r2SCAN run on Zr3O3N2 in Cmc21, No. 36, T/K = 600 finished: 3rd-order/2nd-order force ratio in percent for thermal displacements with classical statistics = 18, percentage contribution of four-phonon processes to the scattering of heat-carrying phonons = 14, percentage of κ_lat carried by phonon coherences = 14
r2SCAN run on Ca2MoN3 in P-1 finished: rms vibrational amplitude of Ca in the a direction at 298 K = 0.099 angstrom, u_rms(Ca) along b at 298 K = 0.084 angstrom, Ca c-axis RMS displacement at 298 K = 0.089 angstrom, rms vibrational amplitude of Mo in the a direction at 298 K = 0.072 angstrom, u_rms(Mo) along b at 298 K = 0.064 angstrom, Mo c-axis RMS displacement at 298 K = 0.068 angstrom
r2SCAN run on Mg4Te3Se in P-4m2 finished: Kurtz–Perry effective second-harmonic generation coefficient d_KP = 6.85 pm/V, largest nonlinear optical coefficient d with fundamental and second harmonic polarised in the same direction = 9.36 pm/V, Miller δ = 0.122 pm/V
r2SCAN run on CsTeF5 (cesium pentafluorotellurate(IV)) in Pnma, No. 62 finished: avg. on-site spring constant k of Cs = 28 N/m, avg. on-site spring constant k of Te = 509 N/m, avg. on-site spring constant k of F = 115 N/m
r²SCAN+rVV10 run on BaP (barium phosphide) in Pbca, No. 61, T/K = 300 finished: frequency below which phonons contribute 50% of κ_L = 38 cm-1, frequency below which phonons contribute 90% of κ_L = 75 cm-1
r²SCAN+rVV10 run on ordered Hg0.25Cd0.75S in Pmn21, No. 31, T/K = 300 finished: lattice thermal conductivity κ_L = 1.7 W/(m·K), phonon thermal conductivity of the isotopically pure crystal = 1.7 W/(m·K), polycrystalline lattice thermal conductivity (100 nm grain size) = 1.2 W/(m·K), phonon thermal diffusivity D_ph = 1.1 mm²/s, isochoric volumetric heat capacity = 1.53 MJ/(m³ K), heat-capacity-weighted relative anharmonic linewidth (% of phonon frequency) = 2.3
r2SCAN run on Pt3O4 (platinum(II,IV) oxide) in Pm-3n, No. 223 finished: average volume per atom = 12.5 Å^3/atom
r²SCAN+rVV10 run on TlGdSe2 (thallium gadolinium selenide) in R-3m, No. 166 finished: specific heat capacity at constant volume c_V (T = 298 K) = 0.188 kJ/(kg K)
r2SCAN run on MgNb2O6 (magnesium niobate) in P21/c, No. 14, T/K = 600 finished: frequency below which phonons contribute 50% of κ_L = 73 cm-1, frequency below which phonons contribute 90% of κ_L = 297 cm-1
r²SCAN+rVV10 run on Ag2MgSiTe4 in I-42m, No. 121 finished: phonon cutoff frequency = 366 cm-1, maximum ω_LO(Γ) = 366 cm-1, average phonon frequency = 139 cm-1, Debye temperature Θ_D based on the mean phonon frequency ⟨ω⟩ = 266 K, largest phonon DOS gap = 84 cm-1, E_ZPE = 25.8 meV per atom
r2SCAN run on Zr3C (zirconium carbide) in R-3m, No. 166 finished: Drude plasma energy = 3.5 eV, square root of the mean-square Fermi velocity = 0.33 ×10⁶ m/s, logarithmic average phonon frequency ω_log = 13 meV, ħω̄_2 = 19 meV, λ⟨ω²⟩ = 250 meV², phonon energy at which the cumulative electron-phonon coupling λ(ω) reaches half its total = 12 meV
r2SCAN run on HfZrRh2Sb2 (hafnium zirconium rhodium antimonide) in R3m, No. 160, T/K = 600 finished: frequency below which phonons contribute 50% of κ_L = 73 cm-1, frequency below which phonons contribute 90% of κ_L = 138 cm-1
r2SCAN run on La4O4SeS2 in Amm2, No. 38 (remark: signs depend on the cell's orientation) finished: frequency-doubling coefficient d31 = -10.1 pm/V, frequency-doubling coefficient d33 = -3.01 pm/V, frequency-doubling coefficient d32 = 0.34 pm/V
r2SCAN run on BaAlSiH in P3m1 (remark: without LO-TO splitting) finished: ω_max(Γ) = 1309 cm-1
r2SCAN run on BaBiBS4 in C2/m (remark: has imaginary modes; without LO-TO splitting) finished: ω_max(Γ) = 906 cm-1
r²SCAN+rVV10 run on TcCl3 in R-3m (remark: may be too low, without LO-TO splitting) finished: phonon cutoff frequency = 404 cm-1
r2SCAN run on melilite-type La2Be2GeO7, T/K = 600 finished: 50% thermal conductivity accumulation frequency at 100 nm grain size = 69 cm-1, 90% thermal conductivity accumulation frequency at 100 nm grain size = 254 cm-1
r²SCAN+rVV10 run on SrAg2SnSe2S2 in C2, at 300 K finished: median free path of the heat carriers = 7.4 nm, κ-weighted median phonon speed = 1.5 km s⁻¹, thermal-conductivity-weighted median phonon lifetime = 4.8 ps
r²SCAN+U and HSE06 run on ScV2O6 (scandium vanadium oxide) in Cm, No. 8 finished: static k value = 78.2
r²SCAN+U and HSE06 run on Ba2VOF6 in Cc (remark: signs depend on the cell's orientation) finished: piezo constant e11 = -0.05 C m⁻², piezo constant e12 = -0.04 C m⁻², piezo constant e13 = -0.41 C m⁻², piezo constant e15 = 0.15 C m⁻², piezo constant e24 = -0.07 C m⁻², piezo constant e26 = -0.03 C m⁻²
r²SCAN+U and HSE06 run on Cu2CoF6 (copper cobalt fluoride) in C2/m, No. 12 finished: strongest IR peak position = 454 cm-1, integrated molar absorption coefficient of the strongest IR band = 561 km/mol, combined IR intensity of all vibrational modes = 1981 km/mol, largest ω_LO among the polar modes = 691 cm-1
r2SCAN run on ZrB (zirconium monoboride) in R-3m, No. 166 finished: Drude plasma energy = 3.8 eV, square root of the mean-square Fermi velocity = 0.50 ×10⁶ m/s, logarithmic average phonon frequency ω_log = 24 meV, ħω̄_2 = 34 meV, λ⟨ω²⟩ = 240 meV², phonon energy at which the cumulative electron-phonon coupling λ(ω) reaches half its total = 24 meV
r²SCAN with spin–orbit coupling run on Ba2ZnTeO6 in R-3m, holes finished: Seebeck coefficient (1e+18 cm⁻³ doping, 900 K) = 810 μV/K, Seebeck coefficient (1e+19 cm⁻³ doping, 900 K) = 611 μV/K, Seebeck coefficient (1e+20 cm⁻³ doping, 900 K) = 413 μV/K, Seebeck coefficient (1e+21 cm⁻³ doping, 900 K) = 214 μV/K
r²SCAN+rVV10 run on Ca2Ga2Se2S3 in P-3m1, No. 164, T/K = 300 finished: κ_ph ∥ a = 14 W/(m·K), κ_L along b = 14 W/(m·K), lattice part of the thermal conductivity along c = 1.3 W/(m·K)
HSE06 with spin–orbit coupling run on AgCd2InS4 (silver cadmium indium sulfide) in I-42m, No. 121, electron carriers finished: Seebeck coefficient (1e+18 cm⁻³ doping, 600 K) = -359 μV/K, Seebeck coefficient (1e+19 cm⁻³ doping, 600 K) = -175 μV/K, Seebeck coefficient (1e+20 cm⁻³ doping, 600 K) = -55 μV/K
r2SCAN run on L21 HoAu2In finished: energy below which phonons contribute half of the electrical resistivity at 77 K = 4.9 meV
HSE06 with spin–orbit coupling run on Hg2ZnSe3 (mercury zinc selenide) in Cc, No. 9, holes in the valence band finished: Seebeck coefficient (1e+18 cm⁻³ doping, 300 K) = 473 μV/K, Seebeck coefficient (1e+19 cm⁻³ doping, 300 K) = 282 μV/K, Seebeck coefficient (1e+20 cm⁻³ doping, 300 K) = 119 μV/K, Seebeck coefficient (1e+21 cm⁻³ doping, 300 K) = 43 μV/K
r²SCAN+rVV10 run on Ca2SnSe3 (calcium tin selenide) in P-3m1, No. 164 finished: avg. on-site spring constant k of Ca = 77 N/m, avg. on-site spring constant k of Sn = 50 N/m, avg. on-site spring constant k of Se = 73 N/m
r²SCAN+rVV10 run on AgIn4AlTe8 in P-42m finished: vibrational free energy F_vib at T = 50 K = 20 meV per atom, vibrational free energy F_vib at T = 100 K = 12 meV per atom, vibrational free energy F_vib at T = 200 K = -18 meV per atom, vibrational free energy F_vib at T = 298 K = -60 meV per atom, vibrational free energy F_vib at T = 600 K = -231 meV per atom, vibrational free energy F_vib at T = 1000 K = -518 meV per atom
r²SCAN+U run on TiVO4 in Cm, at 300 K finished: lattice thermal conductivity κ_L = 13 W/(m·K), phonon thermal conductivity of the isotopically pure crystal = 13 W/(m·K), polycrystalline lattice thermal conductivity (100 nm grain size) = 8.6 W/(m·K), phonon thermal diffusivity D_ph = 4.7 mm²/s, isochoric volumetric heat capacity = 2.69 MJ/(m³ K), heat-capacity-weighted relative anharmonic linewidth (% of phonon frequency) = 2.2
r²SCAN+U run on Sr2FeRhO6 in R-3 (remark: may be too low, without LO-TO splitting) finished: phonon cutoff frequency = 739 cm-1
r²SCAN with spin–orbit coupling run on K2WO4 (potassium tungstate) in C2/m, No. 12, electron carriers finished: Seebeck coefficient (1e+18 cm⁻³ doping, 300 K) = -430 μV/K, Seebeck coefficient (1e+19 cm⁻³ doping, 300 K) = -238 μV/K, Seebeck coefficient (1e+20 cm⁻³ doping, 300 K) = -83 μV/K, Seebeck coefficient (1e+21 cm⁻³ doping, 300 K) = -31 μV/K